crystal & system & functional & result \\
\hline
SnGeS2Se2 & free-standing 2D crystal, +2% uniaxial strain along the shortest lattice vector, other dimensions fixed & DFT (r2SCAN) & nearest-neighbor distance averaged over all atoms 2.526 Å; thickness t measured between outermost atomic centres 3.139 Å; minimum first-shell distance around Ge 2.506 Å; longest Ge bond length in the first coordination shell 2.540 Å \\
HfZrS4 & sheet, -1% biaxial strain in its plane & DFT (LDA) & nearest-neighbor distance averaged over all atoms 2.513 Å; thickness t measured between outermost atomic centres 2.927 Å; minimum first-shell distance around Hf 2.506 Å; longest Hf bond length in the first coordination shell 2.512 Å \\